First-principles data

We ran optB88-vdW//rev-vdW-DF2 on the surface reaction CH3OH* → CH3* + OH* on Ru(10-15) precovered with 1.8 (Cp)/nm² (1.69 nm² cell) (remark: the same calculation in rev-vdW-DF2 missed its lab check on clean surfaces' barriers; the clean surface was searched harder than the layer; the clean surface's cell may differ in width) and found that its TS energy shift, covered minus clean surface, gas-referenced is 0.37 eV.
When the reaction Rh(acac)(cod)* + O* → Rh(cyclo[CH2CH2CHCHCH2CHCHCH])(acac)* + OH* on Rh(111) precovered with 5.1 O per nm² (1.57 nm² cell, acac: acetylacetonate, cod: 1,5-cyclooctadiene) is calculated with r²SCAN+rVV10//rev-vdW-DF2 (remark: the same calculation in rev-vdW-DF2 missed its lab check on clean surfaces' barriers; the slab's lower magnetic state isn't used; the clean surface's cell may differ in width; it binds differently on the clean surface), the TS energy shift, covered minus clean surface, gas-referenced is 0.86 eV.
We ran RPBE//rev-vdW-DF2 on the reaction Ir(C2H4)2(acac)* → Ir(C2H4)2* + acac* on Ir(211) precovered with 2.2 Si per nm² (1.82 nm² cell, acac: acetylacetonate) (remark: the clean surface's value is doubtful; it binds differently on the clean surface) and found that its TS energy shift, covered minus clean surface, gas-referenced is 0.16 eV.